Simulation summary

Compound & Case & Theory & Remark & Transition level above valence band of GaN (0/-2) [eV] & Transition level below conduction band of GaN (0/-2) [eV] & Transition level above valence band of amorphous Al2O3 (0/-2) [eV] & Transition level below conduction band of amorphous Al2O3 (0/-2) [eV] \\
\hline
interstitial O near the interface of Al2O3 on GaN(0001) & 3.8 Å into the amorphous Al2O3 from interface 1, the Ga face, (0001), of GaN against Al2O3, bonded to 2 Al + 1 O at charge 0, bonded to 3 Al at charge -2 & HSE & one site in one model; this method missed its lab check & 1.02 & 2.19 & 1.85 & 3.59 \\